DFT results

We ran r²SCAN on a neutral Nb-on-Ru antisite (site 2 of 2) in Nb5Ru3 in P4/mmm (32-atom cell) and found that its density of electronic states g(E) within roughly 0.4 eV on either side of the Fermi level is 0.921 states/eV per atom.